{"formula": "Pb₄MgSe₅ (100) surface", "sg": "C2/m", "case": "12.2 Å film", "xc": "optPBE-vdW", "calculated minimum direct energy gap [eV]": 1.040}
{"formula": "ZnCaGe (112̄0) surface", "sg": "P6̄m2", "case": "8.4 Å film", "xc": "DFT (r2SCAN)", "E_vac − E_CBM [eV]": 3.57}
{"formula": "Pd₂RhNi₇", "sg": "C2", "xc": "DFT-PBEsol", "electronic DOS in a window of about ±0.4 eV centered on the Fermi energy [states/eV per atom]": 1.481, "DOS spin polarization near E_F [%]": -52.33, "maximum site-projected spin moment [μB]": 0.801, "mixing enthalpy with respect to Immm Rh₄Pd and Immm Ni₄Pd [meV atom⁻¹]": 1.198}
{"formula": "SnZn₂Mg₃ (110) surface", "sg": "P4/mmm", "case": "9.4 Å film", "xc": "DFT (r2SCAN)", "⟨d_NN⟩ [Å]": 2.851, "film thickness measured between the outermost atomic centers [Å]": 7.984, "shortest nearest-neighbor distance [Å]": 2.764}
{"formula": "FeHf₄Si (110) surface", "sg": "P4/mcc", "case": "9.0 Å film", "xc": "hybrid DFT (HSE06)", "remark": "doubtful: it includes the strain energy of another functional's geometry", "γ_surf [J m⁻²]": 1.83}
{"formula": "ordered InSe₀.₇₅S₀.₂₅", "sg": "P3m1", "xc": "SevenNet-l3i5+D3(BJ) (machine-learned potential)", "B_0 [GPa]": 31}
{"formula": "copper(III) fluoride", "sg": "P6₃22", "case": "point defect Cd_Cu, 1 in 6", "xc": "DFT (LDA)", "remark": "doubtful: a missing or small moment may come from starting with too little spin, or none", "total spin moment per cell [μB]": 0.000, "maximum site-projected spin moment [μB]": 0.000}
{"formula": "GaCuHf₂", "sg": "Fm3̄m", "xc": "vdW-DF-C09", "remark": "doubtful: it includes the strain energy of another functional's geometry", "E_f [eV/atom]": -0.29}
{"formula": "InTeS (001) surface", "sg": "Cmcm", "case": "14.2 Å film", "xc": "DFT (r2SCAN)", "electronic DOS in a window of about ±0.2 eV centered on the Fermi energy [states/eV per atom]": 0.265}
{"formula": "gadolinium nickelate", "sg": "R3̄c", "case": "point defect Sr_Gd, 1 in 8", "xc": "TM", "remark": "doubtful", "electronic DOS in a window of about ±0.4 eV centered on the Fermi energy [states/eV per atom]": 0.157, "DOS spin polarization near E_F [%]": 33.28, "total spin moment per cell [μB]": 13.97, "maximum site-projected spin moment [μB]": 6.758}
{"formula": "Ru4Ir5Co3", "sg": "P3m1", "case": "Cu substituting for Ru (site 1 of 4), 25% Cu", "xc": "DFT-PBEsol", "electronic DOS in a window of about ±0.4 eV centered on the Fermi energy [states/eV per atom]": 1.065, "DOS spin polarization near E_F [%]": -3.90, "total spin moment per cell [μB]": 4.661, "maximum site-projected spin moment [μB]": 1.440}
{"formula": "Zn₄Pt₂Sr", "sg": "P4₂/mnm", "case": "point defect V_Pt×, 28-atom cell", "xc": "DFT (r2SCAN)", "electronic DOS in a window of about ±0.4 eV centered on the Fermi energy [states/eV per atom]": 0.296}
{"formula": "HfZrMoIr", "sg": "F-43m", "case": "(110) surface, 4.6 Å film", "xc": "DFT (r2SCAN)", "electron work function [eV]": 4.15}
{"formula": "MgBaS₂O₈", "sg": "R3̄", "xc": "DFT-PBEsol", "calculated largest eigenvalue gap in the neighborhood of the Fermi level [eV]": 6.123, "calculated E_gap (HOMO-LUMO) [eV]": 6.123}
{"formula": "PtTi₂ScN", "sg": "I4/mcm", "xc": "HISS", "electronic DOS in a window of about ±0.2 eV centered on the Fermi energy [states/eV per atom]": 0.185}
{"formula": "Sc3ZrGe2C2", "sg": "P3m1", "xc": "SOGGA11", "electronic DOS in a window of about ±0.4 eV centered on the Fermi energy [states/eV per atom]": 0.285}
{"formula": "Hf2Zr2Pt3Au", "sg": "I4mm", "xc": "DFT-PBEsol", "calculated VBM–CBM gap [eV]": 0.00}
{"formula": "InPdZr₆ (100) surface", "sg": "I4/mmm", "case": "6.6 Å film", "xc": "DFT-PBEsol", "electron work function [eV]": 3.89}
{"formula": "ErSeO3Cl", "sg": "Pnma", "case": "(010) surface, 3.5 Å film", "xc": "SevenNet-l3i5 (machine-learned potential)", "γ_surf [J m⁻²]": 0.42}
{"formula": "SnCuNiPd", "sg": "I4̄m2", "case": "point defect Bi_Sn, 1 in 8", "xc": "DFT-PBEsol", "electronic DOS in a window of about ±0.4 eV centered on the Fermi energy [states/eV per atom]": 0.467}
{"formula": "Bi3TeSe3", "sg": "P21/m", "case": "Mo substituting for Bi (next to 4 Se and 2 Te), 1 in 12", "xc": "DFT (LDA)", "remark": "doubtful: it includes the strain energy of another functional's geometry", "energy of substitution [eV]": 2.39}
{"formula": "ZnRh₃W₂", "sg": "P4/mmm", "xc": "DFT-PBEsol", "electronic DOS in a window of about ±0.2 eV centered on the Fermi energy [states/eV per atom]": 0.534, "Hill-averaged shear modulus G_H [GPa]": 136.0, "aggregate Young's modulus Y (VRH) [GPa]": 348.7, "elastic modulus C11 [GPa]": 518.0, "elastic modulus C12 [GPa]": 110.4, "elastic modulus C13 [GPa]": 199.2}
{"formula": "Hf2TaSSe5", "case": "neutral Se vacancy (site 1 of 5) in a sheet, 27-atom cell", "xc": "BEEF-vdW", "remark": "doubtful", "electronic DOS in a window of about ±0.4 eV centered on the Fermi energy [states/eV per atom]": 0.388}
{"formula": "AlZnLa", "sg": "Pnma", "xc": "SevenNet-l3i5 (machine-learned potential)", "volume [Å^3/atom]": 23.4}